* Tl3Y2LaS3TeSe2 in Cm: DFT (r2SCAN) ⟨ε_∞⟩ 7.031, long-wavelength refractive index n_∞ averaged over polarisation directions 2.651
* Tl2AgRbBrCl3 in Pm, using the RbKTl2BrCl3 cell parameters: EV93 ⟨ε_∞⟩ 3.185, long-wavelength refractive index n_∞ averaged over polarisation directions 1.785